First-principles data

Si dangling bond bonded to two O atoms and one Si atom near the interface between SiO2 and Si(110), 1.4 Å into the amorphous SiO2 from interface 1, total charge 0, reaction: Si-H + HF → Si-F + H2
functional: RPBE
remark: one path at one site in one model; the products have a lower arrangement; not checked against measurements
reverse barrier: 1.81 eV
reaction energy (final less initial state): -0.33 eV

baddeleyite-type HfO2, lead dopant on a hafnium site (Pb_{Hf}), charge 0, atom: O with 3 Hf at 2.17 to 2.23 Å and 1 Pb at 2.18 Å, 2.2 Å from the defect
functional: HSE06 ΔSCF on r²SCAN geometries
remark: such values missed their lab check
core-level O 1s binding-energy shift (relative to the same site in the perfect crystal): 0.04 eV
core-level O 1s binding-energy shift (relative to the mean over O's sites in the perfect crystal): 0.30 eV

amorphous Ga-Zn-O with Ga:Zn = 1:2, Zn atom (neighbours O at 1.96, 1.98, 1.99 and 2.20 Å; nearest metal Zn at 2.87 Å; 1.9 Å from the defect) at an O vacancy (charge +1; the missing O was bonded to 1 Ga and 2 Zn; nearest metals Ga at 1.7 Å, Zn at 1.9 Å, Zn at 2.3 Å, Ga at 3.0 Å and Ga at 3.5 Å)
functional: HSE06 on r²SCAN geometries
remark: a learned potential made the glass; this form is never the stable one in HSE06
net s spin on the atom (in its PAW sphere): 0.022 electrons
net p spin on the atom (in its PAW sphere): 0.028 electrons
net d spin on the atom (in its PAW sphere): 0.010 electrons

V2N (P-31m), cobalt dopant on a vanadium site (Co_{V}), chemical-potential range limited by precipitation of the pure elements or by vacancies forming spontaneously, without other compounds as competing phases
functional: PBEsol on r²SCAN geometries
remark: not checked against measurements
solution energy (V-rich, Co from bulk Co): 1.95 eV
solution energy (N-rich, Co from bulk Co): 0.26 eV

shorted LaNiO3(001)/KNbO3(001)/LaNiO3(001) MFM stack (tetragonal P4mm ferroelectric, NiO2 electrode termination), 17 cation planes with KO outermost, LaNiO3 (Pm-3m perovskite) strained to the film's in-plane cell, sharp-interface monodomain model
functional: RPBE on r²SCAN+rVV10 geometries
remark: the same calculation in HSE06 missed its lab check; sensitive to spin; carriers spilled into the film in r2SCAN+rVV10, so barriers and fields reflect a pinned band edge, not the interface
electron barrier (interface that the polarization points away from): 1.81 eV
electron barrier (interface that the polarization points toward): 1.16 eV
hole barrier (interface that the polarization points away from): -0.17 eV
hole barrier (interface that the polarization points toward): 0.47 eV

the 180° domain wall on (110) in tetragonal PbTiO3, with a and b clamped to SrTiO3
functional: LDA on r²SCAN+rVV10 geometries
remark: not checked against measurements; may not be converged with the cell's length
barrier for the whole wall to move one step: 68.5 mJ/m²

Mo monomer on Cu(100) with a quarter of the first-layer atoms replaced by Ga
functional: r²SCAN+rVV10
remark: the adatom is metastable, as it's lower once it enters or rearranges the surface; the added element's arrangement is assumed
distance to the nearest Cu atom (at its lowest site): 2.59 Å
height above the clean surface's outermost atom (at its lowest site): 1.81 Å
Bader charge (at its lowest site): 0.35 e
magnitude of its Hirshfeld spin moment (at its lowest site): 3.91 μB

cubic Y2O3, interstitial boron atom (B_{i})
functional: HSE06
remark: a lower state may be missing; a further charge may be stable; this method missed its lab check
highest stable charge: 3 e
lowest stable charge: -1 e

β-ZrF4 (100) surface, reaction ZrI2* + F* + HI(g) → ZrI3* + HF(g) at a top Zr atom (originally bonded to 6 F), periodic surface cell, 1.54 nm² in area
functional: ωB97M-V//r²SCAN+rVV10
remark: not checked against measurements
reaction energy of the ligand's uptake: 1.35 eV

amorphous In-Ga-O with In:Ga = 3:1, In atom (bonded to 6 O; 2.82 Å from the defect) at an O vacancy holding one H (charge -1; as H on metal; the missing O was bonded to 4 In; nearest metals Ga at 1.6 Å, In at 2.2 Å, In at 2.3 Å, In at 2.6 Å and In at 3.7 Å)
functional: r2SCAN
remark: not checked against measurements; a learned potential made the glass; it may ionize in a larger cell; metals trap two of the electrons, and in HSE06 such forms are almost never as stable as charge +1; without the cell's charged background, about 0.2 eV higher per unit of positive charge; with the core hole its sign may differ
initial-state In 1s binding-energy shift (relative to its element's mean in the defect-free film): -0.67 eV
initial-state In 1s binding-energy shift (relative to the same atom without the defect): 0.12 eV

NO adsorbate on the clean (111) surface of rhodium, adsorbed as the whole molecule, 1.01 per square nanometre
functional: r²SCAN+rVV10
net Bader charge on the adsorbate: -0.51 e
work function change on adsorption: 0.23 eV
magnitude of the adsorbate's Hirshfeld spin moment: 0.00 μB

amorphous In-Ga-O with In:Ga = 1:1, O atom (neighbours Ga at 1.95 Å (which has 5 O), In at 2.03 Å (3 O), In at 2.17 Å (5 O); 2.75 Å from the defect) at an O vacancy (charge +1; the missing O was bonded to 1 In and 2 Ga; nearest metals In at 1.5 Å, Ga at 1.8 Å, Ga at 3.5 Å, Ga at 3.5 Å and In at 3.5 Å)
functional: LAK on r²SCAN geometries
remark: not checked against measurements; a learned potential made the glass; this form is never the stable one in HSE06
isotropic ¹⁷O hyperfine coupling: -30.5 MHz
principal ¹⁷O hyperfine value (smallest in size): -19.0 MHz
principal ¹⁷O hyperfine value (middle in size): -20.3 MHz
principal ¹⁷O hyperfine value (largest in size): -52.3 MHz

GaSb, silicon dopant on an antimony site (Si_{Sb}), BTE-RTA, T = 300 K, q = -1, n_def = 1e20 cm⁻³, carrier-phonon scattering not included
functional: r²SCAN + T-matrix and Boltzmann transport
remark: this method missed its lab check on dopants that give free carriers; the defect's scattering is probably a little low
phonon frequency (below which 50% of the heat is carried): 1.1 THz
phonon mean free path (below which 50% of the heat is carried): 570 nm

gaseous C6F14, name: perfluorohexane
functional: ωB97M-V//ωB97X-D3(BJ)
C 2p share of the extra electron's orbital in the much stretched anion: 51 %
F 2p share of the extra electron's orbital in the much stretched anion: 38 %
share of the extra electron's orbital in the much stretched anion that lies outside the free atoms' occupied shells: 5 %
root-mean-square radius of the extra electron's orbital in the much stretched anion: 1.6 Å

Sn–O hydrolysis (cluster: Sn(OH)2F-OSn(OH)3, model for: SnO2, reagent and solvent: water), hydrolysis pathway, in pure water, 3 extra water molecules treated explicitly
functional: LC-ωPBE-D3(BJ)/SMD//B3LYP-D4
remark: this method missed its lab check; the metal has fewer neighbors than in many solids, so may react far more easily than its film; the metal may hold too few waters; ωB97M-V's barriers on metals are below measured ones; forms with a further bridge, which can be much lower, were left out
Gibbs energy barrier at 25 °C (largest rise from the reactants or any minimum reached first): 43.7 kJ/mol
log10 of the Eyring rate per bond in s⁻¹ (25 °C, in pure water): 5.1

low-density a-InGaZnO4 (ρ = 4.75 g/cm³), In atom (neighbours O at 2.09, 2.13, 2.20, 2.25, 2.30 and 2.44 Å; nearest metal Zn at 2.88 Å; 3.87 Å from the defect) at an O vacancy (charge +1; the missing O was bonded to 1 In and 3 Zn; nearest metals In at 2.1 Å, Zn at 2.1 Å, Zn at 2.4 Å, Zn at 3.0 Å and Zn at 3.1 Å)
functional: LAK on r²SCAN geometries
remark: not checked against measurements; a learned potential made the glass; it may ionize in a larger cell; the isotropic part lacks core polarization; this form is never the stable one in HSE06
isotropic ¹¹⁵In hyperfine coupling: 117 MHz
principal ¹¹⁵In hyperfine value (smallest in size): 116 MHz
principal ¹¹⁵In hyperfine value (middle in size): 117 MHz
principal ¹¹⁵In hyperfine value (largest in size): 118 MHz